Simulation summary

H-Si(110) surface with each top Si atom singly terminated, etch step (*Si)(*SiH)2SiCl + H2O(g) → (*Si)(*SiH)SiCl(OH) + *SiH2 (H2O breaking the Si-Si chain bond), 1.25 nm² slab model by rev-vdW-DF2//r2SCAN+rVV10 (remark: not checked against measurements) => adsorption energy ΔE_ads of the unreacted species (more negative = more strongly bound) -0.18 eV, E(product) − E(separated reactants) 0.59 eV